First-principles data

Formula & Method & Remark & Dielectric layer mass density [g/cc] & ε_inf (insulator) \\
\hline
GaN–a-GaTaO4 interface & DFT-r2SCAN & a learned potential made the glass & 5.923 & 3.495 \\